DFT results

At the MS2 level, CsTaO₃ (space group Cmmm) (remark: doubtful: it includes the strain energy of another functional's geometry) shows a ΔEf of -2.56 eV/atom.